HfZrO4 (space group Pc), Mg on Hf's site next to Y on Hf's site, polar orthorhombic phase, Hf and Zr in alternate (001) planes, charge -1, atom: Y with 7 O at 2.14 to 3.05 Å, part of the defect by PBEsol ΔSCF on r²SCAN geometries (remark: such values missed their lab check, which had only other elements) → Y 3d XPS chemical shift vs. Y on the Hf site (q = -1) 0.27 eV
corundum (alumina), yttrium–calcium complex (Y_Al–Ca_Al), charge -1, atom: Y with 9 O at 2.04 to 3.07 Å, part of the defect by PBEsol ΔSCF on r²SCAN geometries (remark: such values missed their lab check, which had only other elements) → Y 3d XPS chemical shift vs. Y on the Al site (q = 0) -0.45 eV
monoclinic zirconia, yttrium–silicon complex (Y_Zr–Si_Zr), charge -1, atom: Y with 7 O at 2.14 to 2.39 Å, part of the defect by HSE06 ΔSCF on r²SCAN geometries (remark: such values missed their lab check, which had only other elements) → Y 3d XPS chemical shift vs. Y on the Zr site (q = -1) 0.46 eV
monoclinic hafnium oxide (space group P2₁/c), yttrium–scandium complex (Y_Hf–Sc_Hf), charge 0, atom: Y with 7 O at 2.17 to 2.36 Å, part of the defect by HSE06 ΔSCF on r²SCAN geometries (remark: such values missed their lab check, which had only other elements) → Y 3d XPS chemical shift vs. Y on the Hf site (q = -1) 0.38 eV